Crystal, Symmetry, Functional, Direct optical absorption onset E_onset at 1 μm⁻¹ [eV], Calculated onset energy in excess of the band gap Eg [eV], Direct optical absorption onset E_onset at 10 μm⁻¹ [eV], α_direct at λ = 589 nm [per μm], Ideal solar conversion efficiency of a 0.5 micron thick PV cell without phonon-assisted absorption [%]
LaCeO2I2, "P4mm, no. 99", r²SCAN+rVV10 shifted to the HSE06 gap, 3.88, 0.37, 6.88, 0.00, 0.2
lanthanum fluoride, "Pmmn, no. 59", r²SCAN shifted to the HSE06 gap, 9.13, 0.34, 9.34, 0.00, 0.0
barium calcium titanium oxide BaCa2Ti2O7, "I4/mmm, no. 139", r²SCAN shifted to the HSE06 gap, 4.14, 0.89, 4.41, 0.00, 0.4
Cs2PbO3, Cmcm, r²SCAN shifted to the HSE06 gap, 2.98, 0.11, 3.49, 0.00, 4.7
K3UGe2O8, "P-3m1, no. 164", r²SCAN+U shifted to the HSE06 gap, 3.88, 0.04, 4.19, 0.00, 0.1
yttrium pyrogermanate, "P-1, no. 2", r²SCAN shifted to the HSE06 gap, 5.63, 0.25, 6.58, 0.00, 0.0
BaCr2(P2O7)2, "P-1, no. 2", r²SCAN+U shifted to the HSE06 gap, 5.21, 0.04, 6.54, 0.00, 0.0
La2OSeF2, "P6_3/m, no. 176", r²SCAN shifted to the HSE06 gap, 3.80, 0.20, 4.23, 0.00, 0.3
Sr2Hf7O16, R-3, r²SCAN shifted to the HSE06 gap, 6.38, 0.24, 6.56, 0.00, 0.0
strontium calcium silver bromide SrCaAg2Br6, "R3, no. 146", r²SCAN+rVV10 shifted to the HSE06 gap, 4.70, 1.27, 5.06, 0.00, 0.0
gallium aluminum vanadium fluoride GaAlVF6, "P312, no. 149", r²SCAN+U shifted to the HSE06 gap, 4.06, 0.42, 6.33, 0.00, 0.1
potassium sodium hydride KNa4H5, "C2/m, no. 12", r²SCAN shifted to the HSE06 gap, 4.64, 0.14, 5.16, 0.00, 0.0
AcRh(AsO4)2, "C2/m, no. 12", r²SCAN shifted to the HSE06 gap, 4.32, 0.96, 4.96, 0.00, 0.2
potassium sodium chromium bromide K3Na3CrBr8, "C2/m, no. 12", r²SCAN+U+rVV10 shifted to the HSE06 gap, 3.00, 0.08, 6.48, 0.00, 1.6
C20H36N4O10, "P-1, no. 2", r²SCAN+rVV10 shifted to the HSE06 gap, 6.10, 0.07, 6.12, 0.00, 0.0
Fe(CO3)(O2), "P1, no. 1", r²SCAN+U+rVV10 shifted to the HSE06 gap, 2.99, 0.03, 3.45, 0.00, 4.4
K2C2O4·H2O, C2/c, r²SCAN shifted to the HSE06 gap, 5.48, 0.14, 6.80, 0.00, 0.0
KSnBr3, Cmcm, r²SCAN+rVV10 shifted to the HSE06 gap, 2.94, 0.21, 3.23, 0.00, 4.9
cesium rubidium iron chloride CsRb2FeCl5, "I4/mcm, no. 140", r²SCAN+U+rVV10 shifted to the HSE06 gap, 4.07, 0.38, 5.58, 0.00, 0.0
CaGa2O4, P21/c, r²SCAN shifted to the HSE06 gap, 4.94, 0.05, 5.54, 0.00, 0.0
thallium manganese chloride, "Pnma, no. 62", r²SCAN+U+rVV10 shifted to the HSE06 gap, 4.06, 0.35, 5.11, 0.00, 0.0
BaHf(AsO4)2, "P-3, no. 147", r²SCAN shifted to the HSE06 gap, 6.65, 0.53, 7.12, 0.00, 0.0
GeB2O5, P1, r²SCAN+rVV10 shifted to the HSE06 gap, 7.19, 0.41, 7.91, 0.00, 0.0
sodium technetium bromide Na2TcBr6, "P2_1/c, no. 14", r²SCAN+rVV10 shifted to the HSE06 gap, 2.86, 0.14, 2.98, 0.00, 6.1
lithium platinum bromide Li2PtBr6, "P-31m, no. 162", r²SCAN+rVV10 shifted to the HSE06 gap, 2.92, 0.21, 3.05, 0.00, 5.3
C13H13F3O2, P-1, r²SCAN+rVV10 shifted to the HSE06 gap, 4.96, 0.00, 5.15, 0.00, 0.0
CsTlY2S4, P-6m2, r²SCAN+rVV10 shifted to the HSE06 gap, 3.47, 0.86, 3.91, 0.00, 1.0
Rb2PtBr3Cl, "Amm2, no. 38", r²SCAN+rVV10 shifted to the HSE06 gap, 4.52, 1.54, 4.72, 0.00, 0.2
rubidium barium tantalum oxide RbBaTaO4, "P2_1/m, no. 11", r²SCAN+rVV10 shifted to the HSE06 gap, 5.80, 0.62, 7.20, 0.00, 0.0
silica, "C2/m, no. 12", r²SCAN shifted to the HSE06 gap, 9.09, 1.79, 9.48, 0.00, 0.0
strontium thiogallate, "I422, no. 97", r²SCAN shifted to the HSE06 gap, 4.57, 0.70, 4.82, 0.00, 0.0
C7H8ClNOZn, "P2_12_12_1, no. 19", r²SCAN+rVV10 shifted to the HSE06 gap, 4.79, 0.24, 4.93, 0.00, 0.0